* amorphous Al2O3 on amorphous InGaZnO4, Al atom (bonded to 4 O at 1.72 to 1.77 Å; 5.5 Å into the amorphous Al2O3 from the interface) in a stack: r2SCAN ΔSCF on HSE06 geometries (remark: atoms' shifts narrowly missed their lab check; one small model of the interface; the frozen core made Al's shifts 12% off in test molecules) Al 2p chemical shift from the average binding energy in the bulk-like region of the amorphous Al2O3 -0.41 eV
* adsorbate-free Cu(111), surface Cu atom (bonded to 9 Cu, and to O of the adsorbate; 0.1 Å above the adsorbate-free surface's top heavy atom; one of 6 alike) beside reacted O3 (split into O2 (on Cu) and O (on Cu)), coverage = 1.14/nm2: r2SCAN+rVV10 (remark: other products may be lower) shortest Cu-Cu bond distance 2.47 Å, longest Cu-Cu bond distance 2.60 Å, bond length between surface Cu and adsorbate O 1.96 Å
* isolated W atom on suspended defect-free single-layer 2H-WSe2, strained 4% biaxially in tension: r2SCAN+rVV10 (remark: this method missed its lab check; the top is a crossing of two electronic states) transition-state energy for penetration relative to the free atom -1.22 eV, transition-state energy of through-layer migration, bulk tungsten as reference 7.14 eV
* SiHN(CH3)2 adsorbed on Si-terminated IrSi(011) (axes b < a < c): rev-vdW-DF2 (remark: this method missed its lab check) formation energy ΔEf with respect to gaseous CH4, NH3, SiH4 and H2 -0.88 eV
* wurtzite zinc oxide, As incorporated on the O sublattice, charge +1, spin 1, about C1 symmetry, nucleus: O with 4 Zn at 1.94 to 2.00 Å, 3.2 Å from the atom with the most spin: r2SCAN on HSE06 geometries ¹⁷O quadrupolar coupling constant CQ -1.13 MHz, site spin magnetisation (Voronoi-cell integration) 0.079 electrons
* electron-impact dissociative attachment of Si2Br6 gas forming SiBr3SiBr2 and Br⁻, parent molecule: hexabromodisilane: r2SCAN-D4//ωB97X-D3(BJ) (remark: not checked against measurements) Eth (thermochemical, 0 K) 0.36 eV
* O_ad on free-standing puckered single-layer SnS: r2SCAN+rVV10 (remark: not checked against measurements) E_f(q = 0), O2 gas reference -1.14 eV
* polar orthorhombic (Pca21) HfO2 with Ce on 37.5% of the cation sites, stress-free, one quasi-random Hf20Ce12O64 cell, uniform polarization reversal with oxygen crossing the cation planes, through Pbcm: r2SCAN meta-GGA (remark: not checked against measurements; the polar phase is strongly distorted) polarisation switching barrier 159.6 meV per formula unit, energy of the switched state relative to the initial state, with the dopant sites unchanged -1.4 meV per formula unit, Ps along c (ΔP/2) 83.6 μC cm⁻²
* the reaction SiH2OC(CH3)(CHC(CH3)(O))* → SiHOC(CH3)(CHC(CH3)(O))* + H* on Rh(211): RPBE//rev-vdW-DF2 activation energy from the adsorbed reactant 0.01 eV
* gaseous HOCO, name: hydroxyformyl radical: ωB97X-D3(BJ) length of the O–H bond 0.975 Å, shortest bond distance r(C–O) 1.181 Å, longest C–O bond length 1.327 Å
* free-standing monolayer h-BN with one H-functionalized pore (six-atom ring vacancy, one H at each of the 6 rim sites) and a single NO molecule on the sheet, noncovalently adsorbed: r2SCAN+rVV10 (remark: the molecule can also react with the sheet) d(COM–sheet mid-plane) 2.37 Å, in-plane distance from the molecule's centre of mass to the defect centre 0.88 Å, angle between the line from the molecule's N to its O and the normal that points away from the sheet 99 degrees, q_Bader(molecule) -0.01 e, d_min(N_mol–B_sheet) 3.05 Å, d_min(N_mol–H_sheet) 2.89 Å
* breakup of the free negative ion LuI2⁻ into LuI and I⁻ fragments: ωB97M-V//ωB97X-D3(BJ) (remark: not checked against measurements) dissociation energy (T = 0 K) 2.00 eV